First-principles data

r2SCAN+rVV10 gives HfW2(100) grown on hexagonal YSi2(10-11) a work of separation W_sep of 4.35 J/m^2, a closest atomic contact across the interface of 2.49 Å and a contact potential difference of 0.0359 eV.
DFT-r2SCAN gives monoclinic Sc4ZrO (space group C2/c) a mass density of 3.99 g/cm³, a decomposition energy (negative if stable) of 25 meV/atom, a cohesive energy of the solid of 5.16 eV per atom and a DOS at EF of 0.92 per eV per atom.
DFT-r2SCAN predicts that a-TaO2.14N0.24/GaN (remark: a learned potential made the glass) has a dielectric layer mass density of 7.27 g/cm³ and an optical permittivity of the dielectric of 4.33.
r2SCAN+rVV10 predicts that Pm-3m SrTiO3(100) on Fm-3m LaN(100) has a work of separation W_sep of 3.33 J/m^2, a closest atomic contact across the interface of 2.04 Å and an interface dipole of 2.25 eV.
r2SCAN+rVV10 predicts that SiGe(110) grown on CaF2(110) has a work of separation W_sep of 0.821 J/m^2, a closest atomic contact across the interface of 1.79 Å and an interface dipole of 3.73 eV.
r2SCAN+rVV10 gives Ni(100) grown on B6O(01-12) a closest atomic contact across the interface of 1.91 Å and an interface dipole of 0.0486 eV.
r2SCAN+rVV10 gives Cd(0001) on W-terminated WC(0001) a work of separation W_sep of 2.26 J/m^2, a metal–substrate work of adhesion Wa (not exceeding 2σ_metal) of 0.919 J/m^2, an equilibrium wetting angle θeq of 0 degrees and a vertical distance across the interface of 2.63 Å.
r2SCAN+rVV10 with HSE06 band edges gives ZnSnO3(11-20) with an YNiSb(110) overlayer, lattice match 2 a valence band offset Ev(YNiSb) − Ev(ZnSnO3) of 3.01 eV and a conduction band offset Ec(YNiSb) − Ec(ZnSnO3) of 0.267 eV.